| Formula | Space group | Case | Theory | net magnetic moment μ [Bohr magnetons per atom] |
|---|---|---|---|---|
| hexagonal Ni13Pd3 | P-6m2 | at a pressure of 5 GPa | SOGGA | 0.6 |